cubic AgAl16Hf16Ni31 (space group I-43m) by r²SCAN -> average volume per atom 14 Å³ per atom